DFT results

MnPd4Au4 intermetallic (space group I4/mmm, No. 139) was studied in DFT-r2SCAN, where its intensity reflection coefficient at 450 nm equals 54 %, its intensity reflection coefficient at 550 nm equals 55 %, its intensity reflection coefficient at 633 nm equals 58 % and its intensity reflection coefficient at 650 nm equals 58 %.

Sc2MgAu3 intermetallic (space group P-3m1, No. 164) was studied in DFT-r2SCAN, where its intensity reflection coefficient at 450 nm equals 38 %, its intensity reflection coefficient at 550 nm equals 42 %, its intensity reflection coefficient at 633 nm equals 60 % and its intensity reflection coefficient at 650 nm equals 63 %.

Within DFT-r2SCAN, CrAg8 intermetallic (space group I4/mmm, No. 139) is found to have an intensity reflection coefficient at 450 nm of 74 %, an intensity reflection coefficient at 550 nm of 77 %, an intensity reflection coefficient at 633 nm of 83 % and an intensity reflection coefficient at 650 nm of 84 %.

CaLa2YSe4 (space group P2/m) was studied in r²SCAN+rVV10, where its intensity reflection coefficient at 450 nm equals 8 %, its intensity reflection coefficient at 550 nm equals 22 %, its intensity reflection coefficient at 633 nm equals 25 % and its intensity reflection coefficient at 650 nm equals 27 %.